{"compound": "trigonal MoSSe", "space_group": "P3m1, trigonal", "method": "WC", "remark": "doubtful: it includes the strain energy of another functional's geometry", "E − E(P-6m2 order, 35% unlike pairs) [meV atom⁻¹]": -2.317}